transition-state theory on HSE06-D3(BJ)//r²SCAN+rVV10 with a ωB97M-V cluster correction gives the reaction SiH3(g) + Cl* → SiH3Cl(g) (abstraction by a radical) at a surface Si atom on Cl-covered Si(110) (1.25 nm² cell) (remark: r2SCAN+rVV10 missed its lab check on barriers; a barrierless path may exist; includes the strain of a crowded layer) a log10 of the rate of crossing the barrier in s⁻¹ (from the gas at 1 Torr, per free site, 400 °C) of 3.2, a log10 of the rate of crossing the barrier in s⁻¹ (from the gas at 1 Torr, per free site, 600 °C) of 3.5, a log10 of the rate of crossing the barrier in s⁻¹ (from the gas at 1 Torr, per free site, 800 °C) of 3.7 and a log10 of the rate of crossing the barrier in s⁻¹ (from the gas at 1 Torr, per free site, 1000 °C) of 3.9.